* SnTl$_{2}$Cl$_{4}$F$_{2}$ in C2/m, (011)-oriented surface, against: GaAs: band alignment (HSE06, as a correction to r2SCAN+rVV10) HSE06 conduction band offset relative to GaAs 0.32 eV, HSE06 hole injection barrier from GaAs 2.21 eV, HSE06 limiting barrier height for carriers from GaAs 0.32 eV